Simulation summary

t-phase ZrO₂ (space group P42/nmc), epitaxial constraint: polar phase (101), biaxial strain 0%, orientation chosen by lowest energy for this phase by r2SCAN+rVV10 → average Born effective charge of Zr 5.45 e, average Born effective charge of O -2.72 e